Relaxed structures from a DFT study of an N vacancy near the interface of pseudomorphic Al0.5Ga0.5N on GaN(0001)

They can include metastable forms and reference structures, such as a clean host or a free molecule. Learned potentials proposed many of the starting structures, and made any amorphous part.

A periodic cell (Al40Ga120N159, charge -1), relaxed in r2SCAN:
319
Lattice="12.7344 0 0 0 11.0283 0 0 0 25.6158" pbc="T T T"
N 0.002 1.819 0.728
N 3.181 1.815 0.681
N 6.367 1.819 0.729
N 9.548 1.822 0.684
N 1.587 4.571 0.668
N 4.778 4.573 0.714
N 7.957 4.58 0.68
N 11.143 4.582 0.725
N 3.184 7.333 0.717
N 6.37 7.342 0.673
N 9.552 7.342 0.728
N 12.726 7.342 0.673
N 1.592 10.094 0.721
N 4.773 10.092 0.676
N 7.959 10.095 0.731
N 11.14 10.093 0.685
Ga 11.136 0.899 1.349
Ga 3.177 3.654 1.333
Ga 9.544 3.659 1.344
Ga 1.576 6.408 1.319
Ga 4.789 6.415 1.331
Ga 7.953 6.417 1.343
Ga 3.188 9.176 1.347
Ga 6.357 9.175 1.35
Ga 12.731 9.174 1.349
Ga 1.597 0.899 1.363
Ga 4.768 0.893 1.351
Ga 7.964 0.905 1.361
Ga 0.003 3.66 1.351
Ga 6.373 3.66 1.351
Ga 11.147 6.423 1.355
Ga 9.555 9.18 1.364
N 1.595 0.885 3.314
N 4.77 0.882 3.308
N 7.961 0.897 3.312
N 11.138 0.894 3.304
N 3.18 3.65 3.285
N 6.373 3.648 3.299
N 12.729 3.648 3.299
N 9.548 3.656 3.3
N 1.566 6.396 3.261
N 4.799 6.399 3.269
N 7.958 6.415 3.297
N 11.141 6.417 3.305
N 0.005 9.175 3.306
N 3.184 9.155 3.29
N 6.355 9.175 3.307
N 9.551 9.177 3.317
Ga 0.001 1.809 3.942
Ga 3.183 1.815 3.945
Ga 6.362 1.81 3.943
Ga 9.55 1.819 3.948
Ga 1.588 4.568 3.927
Ga 4.777 4.567 3.924
Ga 7.957 4.578 3.942
Ga 11.142 4.577 3.939
Ga 0.001 7.337 3.939
Ga 3.181 7.295 3.871
Ga 6.365 7.337 3.94
Ga 9.549 7.335 3.944
Ga 1.613 10.07 3.973
Ga 4.751 10.07 3.978
Ga 7.949 10.087 3.958
Ga 11.15 10.088 3.96
N 3.181 7.202 5.769
N 0.001 1.805 5.893
N 3.183 1.818 5.89
N 6.362 1.805 5.893
N 9.55 1.823 5.902
N 1.578 4.545 5.874
N 4.786 4.546 5.873
N 7.957 4.583 5.896
N 11.142 4.583 5.894
N 0 7.344 5.89
N 6.365 7.345 5.89
N 9.549 7.342 5.897
N 1.643 10.057 5.933
N 4.718 10.056 5.938
N 7.941 10.086 5.916
N 11.156 10.086 5.917
Ga 1.604 0.884 6.542
Ga 4.761 0.884 6.543
Ga 7.954 0.902 6.539
Ga 11.145 0.902 6.539
Ga 6.368 3.646 6.532
Ga 12.729 3.646 6.531
Ga 3.183 3.655 6.521
Ga 9.55 3.668 6.533
Ga 1.581 6.385 6.494
Ga 4.782 6.385 6.494
Ga 7.953 6.429 6.533
Ga 11.146 6.429 6.532
Ga 9.549 9.181 6.545
Ga 0.041 9.182 6.572
Ga 6.323 9.182 6.573
Ga 3.177 8.966 6.651
N 1.562 6.405 8.447
N 4.799 6.41 8.449
N 7.958 0.928 8.495
N 11.141 0.927 8.492
N 1.58 0.994 8.483
N 4.787 0.998 8.482
N 3.182 3.706 8.473
N 6.379 3.692 8.487
N 9.55 3.692 8.489
N 12.718 3.688 8.487
N 7.952 6.467 8.487
N 11.146 6.466 8.489
N 0.124 9.243 8.527
N 6.242 9.243 8.527
N 9.549 9.216 8.502
Ga 3.178 7.463 8.841
Ga 9.551 1.845 9.121
Ga 3.184 1.881 9.115
Ga 6.373 1.858 9.126
Ga 12.725 1.855 9.125
Ga 1.589 4.606 9.109
Ga 4.774 4.607 9.111
Ga 7.957 4.624 9.113
Ga 11.142 4.622 9.116
Ga 0.031 7.389 9.107
Ga 6.336 7.39 9.108
Ga 9.548 7.375 9.122
Ga 7.904 10.118 9.125
Ga 11.195 10.118 9.123
Ga 1.852 10.208 9.199
Ga 4.518 10.213 9.201
N 3.18 7.424 10.948
N 3.185 1.871 11.083
N 6.367 1.868 11.09
N 9.552 1.859 11.079
N 12.728 1.866 11.089
N 1.595 4.625 11.069
N 4.77 4.623 11.074
N 7.962 4.62 11.073
N 11.137 4.617 11.078
N -0.001 7.379 11.069
N 6.37 7.379 11.069
N 9.547 7.371 11.083
N 7.957 10.129 11.085
N 11.143 10.131 11.079
N 1.569 10.149 11.164
N 4.799 10.154 11.163
Ga 4.748 6.485 11.646
Ga 7.957 0.94 11.707
Ga 11.142 0.938 11.717
Ga 1.591 0.959 11.728
Ga 4.775 0.959 11.74
Ga 0.002 3.708 11.701
Ga 3.18 3.705 11.712
Ga 6.366 3.71 11.701
Ga 9.548 3.696 11.711
Ga 1.616 6.482 11.657
Ga 7.951 6.456 11.709
Ga 11.148 6.457 11.698
Ga 3.185 9.222 11.704
Ga 6.369 9.212 11.721
Ga 9.552 9.214 11.698
Ga 12.729 9.212 11.72
N 4.798 6.479 13.627
N 4.743 0.933 13.708
N 11.111 0.919 13.689
N 1.623 0.969 13.684
N 7.989 0.956 13.665
N 0.03 3.718 13.66
N 3.152 3.683 13.684
N 6.398 3.718 13.66
N 9.518 3.676 13.684
N 1.568 6.441 13.653
N 7.926 6.433 13.682
N 11.174 6.47 13.658
N 3.214 9.223 13.672
N 6.343 9.187 13.698
N 9.582 9.228 13.66
N 12.695 9.187 13.697
Al 1.593 4.624 14.248
Al 3.183 1.866 14.274
Ga 6.37 1.863 14.278
Al 9.55 1.855 14.262
Ga 12.733 1.862 14.278
Ga 4.774 4.627 14.259
Al 7.959 4.615 14.259
Ga 11.142 4.615 14.27
Al 0.005 7.368 14.251
Ga 3.184 7.371 14.268
Al 6.361 7.368 14.251
Ga 9.551 7.372 14.268
Ga 1.591 10.128 14.266
Al 4.777 10.128 14.255
Ga 7.961 10.126 14.276
Al 11.141 10.125 14.265
N 3.15 1.837 16.17
N 9.517 1.832 16.161
N 0.026 1.871 16.24
N 6.399 1.871 16.24
N 1.557 4.593 16.152
N 4.805 4.629 16.228
N 7.926 4.589 16.159
N 11.17 4.625 16.234
N 6.33 7.342 16.154
N 12.703 7.342 16.154
N 3.213 7.38 16.234
N 9.579 7.382 16.233
N 1.62 10.14 16.235
N 4.742 10.104 16.159
N 7.989 10.14 16.239
N 11.107 10.104 16.163
Al 1.594 0.934 16.795
Ga 4.768 0.927 16.799
Al 7.963 0.934 16.798
Ga 11.133 0.927 16.802
Al 0.004 3.693 16.794
Ga 3.175 3.69 16.797
Al 6.37 3.693 16.794
Ga 9.542 3.684 16.8
Ga 1.584 6.441 16.799
Al 4.778 6.448 16.795
Ga 7.949 6.441 16.797
Al 11.147 6.448 16.793
Al 3.187 9.205 16.791
Ga 6.357 9.196 16.795
Al 9.554 9.204 16.797
Ga 12.727 9.196 16.795
N 1.625 0.946 18.692
N 7.994 0.946 18.694
N 0.035 3.704 18.691
N 6.401 3.704 18.691
N 4.81 6.46 18.692
N 11.176 6.46 18.69
N 3.218 9.216 18.689
N 9.585 9.216 18.693
N 4.743 0.906 18.762
N 11.109 0.906 18.764
N 3.151 3.666 18.761
N 9.518 3.663 18.763
N 1.559 6.421 18.762
N 7.926 6.42 18.76
N 6.335 9.177 18.76
N 12.701 9.177 18.76
Ga 0.006 1.848 19.329
Al 3.178 1.841 19.326
Ga 6.374 1.848 19.329
Al 9.546 1.841 19.332
Al 1.586 4.598 19.33
Ga 4.782 4.606 19.33
Al 7.954 4.598 19.329
Ga 11.149 4.605 19.329
Ga 3.19 7.363 19.328
Al 6.362 7.355 19.328
Ga 9.557 7.362 19.329
Al 12.729 7.355 19.328
Ga 1.598 10.118 19.327
Al 4.77 10.111 19.327
Ga 7.965 10.118 19.33
Al 11.137 10.111 19.329
N 3.147 1.816 21.22
N 9.514 1.816 21.224
N 1.554 4.573 21.222
N 7.923 4.573 21.222
N 6.331 7.331 21.221
N 12.697 7.331 21.221
N 4.739 10.087 21.22
N 11.105 10.088 21.222
N 0.03 1.855 21.292
N 6.398 1.855 21.292
N 4.806 4.611 21.293
N 11.172 4.612 21.292
N 3.214 7.369 21.291
N 9.581 7.37 21.292
N 1.622 10.126 21.291
N 7.99 10.126 21.293
Al 1.595 0.919 21.862
Ga 4.765 0.912 21.861
Al 7.963 0.919 21.866
Ga 11.133 0.912 21.865
Al 0.002 3.676 21.863
Ga 3.174 3.667 21.86
Al 6.372 3.676 21.863
Ga 9.541 3.669 21.864
Ga 1.581 6.426 21.86
Al 4.78 6.434 21.862
Ga 7.95 6.426 21.862
Al 11.145 6.434 21.863
Al 3.187 9.191 21.861
Ga 6.358 9.184 21.861
Al 9.554 9.191 21.865
Ga 12.724 9.184 21.861
N 1.627 0.931 23.756
N 4.74 0.89 23.819
N 7.994 0.931 23.76
N 11.107 0.89 23.823
N 3.148 3.644 23.817
N 9.516 3.647 23.822
N 0.032 3.686 23.756
N 6.405 3.686 23.756
N 1.555 6.404 23.818
N 4.812 6.446 23.755
N 7.925 6.405 23.82
N 11.176 6.446 23.756
N 3.219 9.203 23.755
N 6.333 9.164 23.818
N 9.586 9.204 23.759
N 12.698 9.164 23.818
Ga 0.005 1.83 24.395
Al 3.18 1.824 24.401
Ga 6.371 1.83 24.395
Al 9.547 1.827 24.403
Al 1.587 4.581 24.392
Ga 4.78 4.586 24.384
Al 7.956 4.584 24.4
Ga 11.146 4.59 24.392
Ga 3.188 7.346 24.386
Al 6.366 7.344 24.396
Ga 9.555 7.348 24.395
Al 12.728 7.344 24.395
Ga 1.595 10.103 24.39
Al 4.772 10.098 24.398
Ga 7.963 10.103 24.397
Al 11.139 10.098 24.404

A periodic cell (Al40Ga120N159, net moment 1 μB), relaxed in r2SCAN:
319
Lattice="12.7344 0 0 0 11.0283 0 0 0 25.6158" pbc="T T T"
N 0.01 1.844 0.73
N 3.185 1.845 0.681
N 6.378 1.849 0.723
N 9.558 1.843 0.682
N 1.596 4.602 0.686
N 4.782 4.604 0.729
N 7.964 4.6 0.681
N 11.152 4.601 0.729
N 0.006 7.357 0.687
N 3.191 7.36 0.727
N 6.37 7.353 0.679
N 9.56 7.358 0.727
N 1.601 10.116 0.727
N 4.783 10.116 0.68
N 7.972 10.117 0.723
N 11.152 10.113 0.684
Ga 4.777 0.929 1.328
Ga 7.972 0.929 1.346
Ga 11.146 0.922 1.34
Ga 3.184 3.68 1.341
Ga 9.552 3.679 1.339
Ga 1.595 6.438 1.345
Ga 7.96 6.436 1.337
Ga 0.006 9.194 1.344
Ga 3.197 9.2 1.346
Ga 6.375 9.191 1.327
Ga 9.566 9.199 1.349
Ga 1.605 0.925 1.355
Ga 0.012 3.684 1.354
Ga 6.378 3.689 1.35
Ga 4.784 6.444 1.354
Ga 11.155 6.441 1.352
N 1.605 0.919 3.312
N 4.784 0.94 3.283
N 7.971 0.929 3.3
N 11.153 0.924 3.3
N 0.012 3.68 3.31
N 3.189 3.685 3.301
N 6.374 3.693 3.305
N 9.556 3.681 3.298
N 1.604 6.445 3.308
N 4.778 6.448 3.312
N 7.965 6.439 3.296
N 11.153 6.438 3.306
N 0.017 9.197 3.307
N 3.203 9.204 3.3
N 6.387 9.192 3.282
N 9.569 9.197 3.303
Ga 0.013 1.84 3.942
Ga 3.192 1.847 3.936
Ga 9.562 1.845 3.936
Ga 6.378 1.852 3.926
Ga 1.601 4.605 3.941
Ga 4.779 4.609 3.94
Ga 7.968 4.604 3.937
Ga 11.15 4.598 3.936
Ga 0.008 7.358 3.941
Ga 3.192 7.376 3.95
Ga 6.375 7.359 3.935
Ga 9.558 7.358 3.933
Ga 1.616 10.109 3.948
Ga 4.803 10.128 3.897
Ga 7.974 10.117 3.925
Ga 11.158 10.116 3.938
N 4.844 10.153 5.834
N 0.02 1.831 5.903
N 3.188 1.846 5.893
N 9.565 1.843 5.892
N 6.385 1.865 5.884
N 1.598 4.607 5.896
N 4.772 4.618 5.902
N 7.966 4.605 5.893
N 11.151 4.593 5.894
N 0.001 7.353 5.894
N 3.187 7.4 5.925
N 6.368 7.358 5.892
N 9.555 7.356 5.892
N 1.634 10.095 5.922
N 7.985 10.12 5.882
N 11.164 10.111 5.894
Ga 1.609 0.904 6.547
Ga 4.795 0.947 6.506
Ga 7.968 0.929 6.52
Ga 11.153 0.92 6.529
Ga 0.009 3.673 6.531
Ga 3.185 3.683 6.53
Ga 6.368 3.697 6.528
Ga 9.555 3.68 6.527
Ga 1.594 6.446 6.533
Ga 7.96 6.441 6.526
Ga 11.143 6.431 6.528
Ga 4.766 6.459 6.547
Ga 0.018 9.187 6.531
Ga 6.397 9.2 6.505
Ga 9.567 9.194 6.525
Ga 3.284 9.254 6.57
N 1.614 0.827 8.508
N 4.779 0.937 8.461
N 7.953 0.927 8.479
N 11.14 0.91 8.484
N -0.001 3.64 8.49
N 3.171 3.666 8.485
N 6.344 3.701 8.487
N 9.539 3.672 8.482
N 1.554 6.41 8.482
N 7.934 6.436 8.482
N 11.119 6.414 8.486
N 4.7 6.496 8.507
N 6.372 9.189 8.46
N 9.54 9.187 8.484
N 12.707 9.167 8.481
Ga 4.725 10.089 8.984
Ga 0.013 1.792 9.123
Ga 3.179 1.821 9.114
Ga 9.55 1.836 9.115
Ga 6.361 1.851 9.114
Ga 1.581 4.579 9.122
Ga 4.741 4.623 9.121
Ga 7.949 4.599 9.117
Ga 11.137 4.574 9.119
Ga 9.531 7.347 9.117
Ga 12.706 7.334 9.12
Ga 6.339 7.359 9.113
Ga 7.949 10.116 9.114
Ga 11.133 10.104 9.12
Ga 3.064 7.439 9.163
Ga 1.619 9.964 9.159
N 4.736 10.09 10.99
N 3.173 1.834 11.069
N 6.352 1.83 11.07
N 9.543 1.833 11.071
N 12.723 1.825 11.08
N 1.581 4.587 11.077
N 4.76 4.59 11.077
N 7.949 4.591 11.072
N 11.129 4.584 11.078
N 3.163 7.335 11.119
N 6.354 7.347 11.067
N 9.533 7.345 11.076
N 12.718 7.343 11.077
N 1.569 10.1 11.115
N 7.938 10.105 11.071
N 11.129 10.102 11.075
Ga 1.583 0.915 11.709
Ga 4.757 0.897 11.684
Ga 7.948 0.916 11.7
Ga 11.13 0.91 11.717
Ga 3.171 3.668 11.716
Ga 6.354 3.671 11.7
Ga 9.537 3.668 11.715
Ga 12.723 3.666 11.706
Ga 1.566 6.418 11.73
Ga 4.766 6.426 11.709
Ga 7.942 6.428 11.713
Ga 11.126 6.424 11.707
Ga 3.17 9.182 11.715
Ga 6.334 9.188 11.684
Ga 9.533 9.185 11.703
Ga 12.71 9.176 11.728
N 1.614 0.934 13.663
N 4.734 0.889 13.661
N 7.981 0.933 13.654
N 11.101 0.896 13.683
N 0.021 3.688 13.66
N 3.144 3.652 13.682
N 6.388 3.689 13.654
N 9.509 3.653 13.681
N 1.546 6.407 13.693
N 4.799 6.445 13.662
N 7.916 6.412 13.68
N 11.161 6.445 13.66
N 3.208 9.205 13.666
N 6.318 9.171 13.66
N 9.569 9.204 13.657
N 12.689 9.164 13.692
Al 3.178 1.831 14.258
Ga 6.356 1.831 14.266
Al 9.541 1.834 14.262
Ga 12.726 1.834 14.278
Al 1.582 4.587 14.267
Ga 4.768 4.59 14.276
Al 7.948 4.591 14.261
Ga 11.134 4.59 14.277
Ga 3.175 7.347 14.276
Ga 9.54 7.349 14.275
Al 12.721 7.345 14.271
Al 6.356 7.352 14.257
Ga 1.582 10.106 14.276
Al 4.766 10.106 14.263
Ga 7.945 10.105 14.267
Al 11.13 10.105 14.266
N 3.147 1.815 16.155
N 9.51 1.816 16.158
N 0.023 1.852 16.236
N 6.389 1.852 16.227
N 1.552 4.571 16.162
N 4.799 4.609 16.235
N 7.918 4.574 16.157
N 11.165 4.609 16.236
N 6.327 7.334 16.154
N 12.693 7.329 16.164
N 3.206 7.366 16.235
N 9.573 7.367 16.234
N 1.614 10.123 16.235
N 4.737 10.088 16.158
N 7.98 10.123 16.228
N 11.101 10.088 16.161
Al 1.591 0.919 16.799
Ga 4.762 0.912 16.804
Al 7.956 0.919 16.796
Ga 11.127 0.912 16.805
Ga 3.17 3.667 16.803
Al 6.365 3.675 16.797
Ga 9.535 3.669 16.803
Al 12.732 3.676 16.802
Ga 1.578 6.425 16.805
Al 4.774 6.434 16.797
Ga 7.943 6.427 16.802
Al 11.139 6.433 16.802
Al 3.182 9.19 16.799
Ga 6.353 9.184 16.804
Al 9.546 9.191 16.798
Ga 12.719 9.183 16.805
N 1.624 0.939 18.693
N 7.99 0.939 18.691
N 0.031 3.696 18.695
N 6.399 3.695 18.692
N 4.808 6.453 18.692
N 11.173 6.453 18.695
N 3.216 9.21 18.693
N 9.581 9.21 18.693
N 4.74 0.9 18.763
N 11.107 0.9 18.764
N 3.148 3.656 18.763
N 9.515 3.657 18.763
N 1.556 6.414 18.765
N 7.923 6.414 18.762
N 6.332 9.171 18.763
N 12.699 9.171 18.764
Ga 0.005 1.842 19.334
Al 3.176 1.835 19.333
Ga 6.372 1.842 19.333
Al 9.543 1.835 19.332
Al 1.585 4.592 19.333
Ga 4.78 4.599 19.332
Al 7.951 4.592 19.332
Ga 11.147 4.599 19.335
Al 6.36 7.349 19.332
Al 12.727 7.349 19.333
Ga 3.188 7.356 19.333
Ga 9.554 7.356 19.334
Ga 1.596 10.113 19.334
Al 4.768 10.106 19.333
Ga 7.963 10.114 19.334
Al 11.135 10.106 19.333
N 3.148 1.819 21.225
N 9.516 1.819 21.224
N 1.556 4.576 21.226
N 7.924 4.576 21.224
N 6.332 7.333 21.224
N 12.699 7.333 21.226
N 4.74 10.091 21.225
N 11.107 10.09 21.225
N 0.031 1.858 21.296
N 6.399 1.858 21.295
N 4.807 4.615 21.294
N 11.174 4.615 21.297
N 3.215 7.372 21.295
N 9.582 7.372 21.296
N 1.623 10.129 21.295
N 7.991 10.129 21.295
Al 1.597 0.923 21.866
Ga 4.767 0.916 21.864
Al 7.964 0.924 21.865
Ga 11.134 0.915 21.865
Al 0.005 3.68 21.867
Ga 3.175 3.673 21.865
Al 6.372 3.682 21.865
Ga 9.542 3.673 21.864
Ga 1.583 6.43 21.865
Al 4.78 6.438 21.865
Ga 7.951 6.43 21.864
Al 11.148 6.438 21.867
Al 3.188 9.195 21.866
Ga 6.359 9.187 21.864
Al 9.556 9.195 21.866
Ga 12.726 9.187 21.865
N 1.631 0.944 23.76
N 4.744 0.904 23.823
N 8 0.945 23.759
N 11.113 0.903 23.824
N 0.04 3.701 23.762
N 3.152 3.661 23.824
N 6.406 3.703 23.759
N 9.52 3.66 23.824
N 1.561 6.417 23.825
N 7.929 6.417 23.823
N 4.814 6.458 23.759
N 11.183 6.458 23.762
N 3.223 9.215 23.761
N 6.337 9.174 23.823
N 9.592 9.215 23.76
N 12.704 9.174 23.824
Ga 0.01 1.845 24.393
Al 3.183 1.842 24.398
Ga 6.377 1.847 24.388
Al 9.553 1.841 24.399
Al 1.592 4.598 24.402
Ga 4.783 4.603 24.392
Al 7.96 4.598 24.399
Ga 11.152 4.602 24.393
Al 0.002 7.355 24.402
Ga 3.192 7.359 24.391
Al 6.368 7.353 24.397
Ga 9.56 7.359 24.391
Ga 1.601 10.116 24.391
Al 4.777 10.112 24.397
Ga 7.97 10.117 24.388
Al 11.146 10.111 24.401

A periodic cell (Al40Ga120N159, net moment 1 μB), relaxed in r2SCAN:
319
Lattice="12.7344 0 0 0 11.0283 0 0 0 25.6158" pbc="T T T"
N 3.177 1.845 0.68
N 6.358 1.844 0.731
N 9.538 1.843 0.682
N 12.725 1.849 0.723
N 1.584 4.602 0.683
N 4.77 4.604 0.732
N 7.948 4.598 0.684
N 11.135 4.602 0.727
N 3.177 7.36 0.727
N 6.356 7.357 0.687
N 9.543 7.358 0.727
N 12.725 7.353 0.679
N 1.582 10.118 0.725
N 4.764 10.114 0.681
N 7.948 10.115 0.73
N 11.127 10.115 0.677
Ga 1.587 0.935 1.339
Ga 4.761 0.919 1.342
Ga 11.127 0.923 1.334
Ga 3.17 3.68 1.341
Ga 9.537 3.678 1.339
Ga 12.732 3.689 1.35
Ga 1.581 6.438 1.341
Ga 7.945 6.435 1.34
Ga 11.139 6.442 1.35
Ga 3.179 9.2 1.345
Ga 6.349 9.194 1.344
Ga 9.544 9.199 1.349
Ga 12.714 9.191 1.326
Ga 7.954 0.928 1.353
Ga 6.363 3.684 1.355
Ga 4.77 6.444 1.357
N 1.581 0.943 3.289
N 4.76 0.917 3.305
N 7.946 0.926 3.308
N 11.128 0.927 3.293
N 3.172 3.685 3.301
N 6.356 3.68 3.31
N 9.539 3.681 3.298
N 12.729 3.693 3.305
N 1.586 6.445 3.304
N 4.761 6.447 3.315
N 7.946 6.436 3.299
N 11.134 6.441 3.304
N 3.165 9.203 3.299
N 6.343 9.197 3.307
N 9.534 9.197 3.303
N 12.707 9.191 3.281
Ga 3.175 1.847 3.936
Ga 6.35 1.839 3.942
Ga 9.539 1.845 3.936
Ga 12.72 1.852 3.926
Ga 1.586 4.609 3.944
Ga 4.764 4.604 3.938
Ga 7.949 4.599 3.94
Ga 11.131 4.603 3.933
Ga 3.171 7.376 3.949
Ga 6.359 7.358 3.941
Ga 9.539 7.358 3.933
Ga 12.726 7.359 3.934
Ga 1.561 10.127 3.892
Ga 7.941 10.114 3.935
Ga 11.125 10.118 3.929
Ga 4.749 10.11 3.952
N 1.519 10.153 5.83
N 3.178 1.845 5.893
N 6.344 1.831 5.903
N 9.535 1.843 5.892
N 12.714 1.864 5.884
N 1.592 4.618 5.904
N 4.767 4.607 5.895
N 7.948 4.593 5.896
N 11.133 4.604 5.891
N 3.178 7.399 5.923
N 6.364 7.353 5.894
N 9.544 7.356 5.892
N 12.732 7.358 5.891
N 4.73 10.095 5.924
N 7.935 10.111 5.892
N 11.113 10.12 5.884
Ga 1.569 0.945 6.505
Ga 4.754 0.904 6.548
Ga 7.945 0.919 6.528
Ga 11.131 0.929 6.52
Ga 3.18 3.683 6.529
Ga 6.354 3.673 6.531
Ga 9.545 3.68 6.527
Ga 12.73 3.697 6.528
Ga 4.77 6.446 6.532
Ga 7.955 6.432 6.528
Ga 11.139 6.441 6.526
Ga 1.599 6.459 6.547
Ga 6.347 9.187 6.531
Ga 9.531 9.194 6.525
Ga 12.703 9.2 6.504
Ga 3.076 9.253 6.568
N 4.75 0.827 8.506
N 1.587 0.935 8.462
N 7.958 0.91 8.487
N 11.145 0.927 8.476
N 6.364 3.642 8.49
N 0.02 3.699 8.486
N 3.194 3.666 8.485
N 9.56 3.673 8.482
N 4.81 6.412 8.483
N 7.979 6.415 8.484
N 11.164 6.435 8.484
N 1.665 6.496 8.505
N 6.392 9.168 8.481
N 9.557 9.187 8.484
N 12.726 9.189 8.46
Ga 1.64 10.085 8.985
Ga 0.001 1.849 9.114
Ga 3.188 1.82 9.114
Ga 6.349 1.792 9.123
Ga 9.551 1.836 9.115
Ga 1.623 4.625 9.118
Ga 4.782 4.579 9.124
Ga 7.962 4.576 9.117
Ga 11.15 4.598 9.119
Ga 6.395 7.335 9.121
Ga 9.566 7.346 9.117
Ga 0.028 7.359 9.113
Ga 7.966 10.103 9.123
Ga 11.149 10.117 9.111
Ga 3.297 7.442 9.163
Ga 4.746 9.965 9.159
N 1.628 10.087 10.995
N 0.007 1.83 11.07
N 3.196 1.835 11.068
N 6.371 1.826 11.08
N 9.559 1.833 11.071
N 1.604 4.593 11.071
N 4.783 4.585 11.082
N 7.969 4.587 11.072
N 11.149 4.588 11.077
N 0.014 7.347 11.067
N 3.196 7.336 11.119
N 6.384 7.343 11.077
N 9.56 7.345 11.076
N 4.796 10.104 11.113
N 7.969 10.1 11.081
N 11.16 10.107 11.065
Ga 1.606 0.899 11.673
Ga 4.781 0.914 11.72
Ga 7.968 0.912 11.707
Ga 11.15 0.914 11.711
Ga 0.013 3.671 11.7
Ga 3.189 3.669 11.716
Ga 6.378 3.666 11.705
Ga 9.558 3.669 11.715
Ga 1.597 6.424 11.719
Ga 4.797 6.421 11.72
Ga 7.972 6.423 11.717
Ga 11.156 6.43 11.702
Ga 0.026 9.188 11.684
Ga 3.198 9.183 11.715
Ga 6.385 9.176 11.729
Ga 9.568 9.185 11.703
N 1.631 0.925 13.636
N 4.751 0.898 13.687
N 7.998 0.932 13.66
N 11.119 0.897 13.677
N 0.04 3.689 13.654
N 3.158 3.652 13.682
N 6.407 3.688 13.659
N 9.528 3.653 13.681
N 1.566 6.409 13.686
N 4.819 6.444 13.67
N 7.938 6.409 13.684
N 11.184 6.448 13.656
N 3.22 9.205 13.666
N 6.348 9.165 13.693
N 9.593 9.204 13.656
N 12.718 9.171 13.66
Ga 0.012 1.831 14.265
Al 3.187 1.831 14.258
Ga 6.376 1.834 14.278
Al 9.559 1.834 14.262
Al 1.598 4.59 14.264
Ga 4.784 4.587 14.279
Al 7.967 4.59 14.265
Ga 11.153 4.592 14.273
Ga 3.192 7.347 14.276
Al 6.379 7.345 14.271
Ga 9.562 7.348 14.275
Al 0.009 7.352 14.258
Ga 1.599 10.107 14.276
Al 4.784 10.105 14.264
Ga 7.972 10.105 14.278
Al 11.155 10.105 14.254
N 3.152 1.815 16.155
N 9.524 1.816 16.158
N 0.036 1.852 16.227
N 6.402 1.852 16.237
N 1.563 4.573 16.159
N 4.809 4.607 16.237
N 7.931 4.572 16.16
N 11.178 4.61 16.232
N 6.341 7.329 16.165
N 12.706 7.333 16.154
N 3.218 7.366 16.235
N 9.586 7.367 16.234
N 1.625 10.125 16.234
N 4.748 10.087 16.16
N 7.996 10.124 16.236
N 11.117 10.086 16.152
Al 1.599 0.919 16.799
Ga 4.77 0.912 16.803
Al 7.969 0.919 16.8
Ga 11.141 0.911 16.8
Al 0.009 3.675 16.797
Ga 3.179 3.667 16.803
Al 6.376 3.676 16.802
Ga 9.548 3.669 16.803
Ga 1.587 6.427 16.802
Al 4.784 6.432 16.801
Ga 7.958 6.425 16.806
Al 11.153 6.434 16.797
Al 3.192 9.19 16.799
Ga 6.365 9.183 16.805
Al 9.562 9.191 16.798
Ga 12.731 9.184 16.804
N 1.628 0.939 18.693
N 7.996 0.939 18.694
N 0.036 3.695 18.691
N 6.404 3.696 18.695
N 4.812 6.452 18.695
N 11.18 6.453 18.692
N 3.22 9.21 18.693
N 9.588 9.21 18.692
N 4.744 0.9 18.763
N 11.112 0.899 18.761
N 3.153 3.656 18.763
N 9.52 3.657 18.763
N 1.561 6.414 18.762
N 7.929 6.414 18.765
N 6.337 9.171 18.765
N 12.704 9.171 18.763
Ga 0.008 1.842 19.333
Al 3.18 1.835 19.333
Ga 6.376 1.842 19.334
Al 9.548 1.835 19.332
Al 1.588 4.592 19.331
Ga 4.784 4.599 19.334
Al 7.956 4.592 19.334
Ga 11.152 4.599 19.332
Al 6.364 7.349 19.333
Al 12.731 7.349 19.332
Ga 3.192 7.356 19.333
Ga 9.56 7.356 19.334
Ga 1.601 10.113 19.334
Al 4.772 10.106 19.333
Ga 7.968 10.113 19.334
Al 11.139 10.107 19.332
N 3.146 1.819 21.225
N 9.513 1.819 21.224
N 1.555 4.576 21.224
N 7.921 4.576 21.226
N 6.33 7.333 21.226
N 12.697 7.333 21.224
N 4.738 10.09 21.225
N 11.105 10.09 21.225
N 0.029 1.858 21.295
N 6.396 1.858 21.296
N 4.805 4.615 21.296
N 11.172 4.615 21.294
N 3.213 7.372 21.295
N 9.58 7.372 21.295
N 1.621 10.129 21.295
N 7.988 10.129 21.295
Al 1.594 0.924 21.865
Ga 4.764 0.915 21.864
Al 7.961 0.923 21.866
Ga 11.131 0.916 21.863
Al 0.002 3.681 21.865
Ga 3.173 3.673 21.865
Al 6.369 3.68 21.867
Ga 9.54 3.673 21.865
Ga 1.581 6.429 21.863
Al 4.778 6.438 21.866
Ga 7.947 6.43 21.866
Al 11.144 6.438 21.865
Al 3.186 9.195 21.865
Ga 6.356 9.186 21.865
Al 9.552 9.195 21.865
Ga 12.723 9.187 21.864
N 1.623 0.945 23.76
N 4.736 0.903 23.823
N 7.989 0.943 23.761
N 11.102 0.904 23.822
N 0.031 3.703 23.759
N 3.145 3.661 23.824
N 6.397 3.7 23.762
N 9.511 3.66 23.824
N 1.553 6.417 23.822
N 7.918 6.417 23.825
N 4.806 6.458 23.762
N 11.173 6.457 23.76
N 3.214 9.215 23.76
N 6.327 9.174 23.824
N 9.579 9.214 23.76
N 12.694 9.174 23.823
Al 3.177 1.842 24.398
Ga 6.366 1.845 24.393
Al 9.541 1.84 24.399
Ga 12.732 1.847 24.388
Al 1.584 4.598 24.4
Ga 4.775 4.603 24.395
Al 7.95 4.597 24.401
Ga 11.142 4.602 24.391
Ga 3.183 7.359 24.391
Al 6.358 7.355 24.402
Ga 9.55 7.359 24.391
Al 12.726 7.353 24.397
Ga 1.591 10.117 24.389
Al 4.767 10.112 24.399
Ga 7.957 10.116 24.393
Al 11.132 10.112 24.396
